Calculations on UTlNaSe₃ (P2₁/m) with r2SCAN+rVV10 yield a distance between the nearest uranium and selenium atoms of 2.74 Å, a distance between the nearest sodium and selenium atoms of 2.97 Å and a distance between the nearest thallium and selenium atoms of 3.11 Å. Calculations on C33H34BLiN2O6 (P1) with r2SCAN+rVV10 yield a distance between the nearest carbon and hydrogen atoms of 1.08 Å, a distance between the nearest carbon and oxygen atoms of 1.23 Å, a distance between the nearest carbon and nitrogen atoms of 1.33 Å, a nearest-neighbour spacing d(C–C) of 1.38 Å, a distance between the nearest boron and oxygen atoms of 1.46 Å and a distance between the nearest lithium and oxygen atoms of 1.90 Å.